First-principles data

r²SCAN50 gives a Sb atom occupying a Ca lattice site (Sb_Ca) in CaV2O5 in No. 59 (1/4 substitution) a computed largest gap near E_F of 3.188 eV, a computed E_gap (HOMO-LUMO) of 2.603 eV, a total spin moment per cell of 1 Bohr magnetons and a largest local spin magnetic moment μ_spin of 1.192 Bohr magnetons.